Simulation summary

## LaYCoAlO<sub>6</sub>(012) slab (space group P2<sub>1</sub>), no spin
DFT-r2SCAN results
remark: may be polar
surface energy: 1.8 J/m²

## K<sub>4</sub>ZnSe<sub>3</sub>(10-1) slab (space group P2<sub>1</sub>/m)
r²SCAN+rVV10 results
surface energy: 0.3 J/m²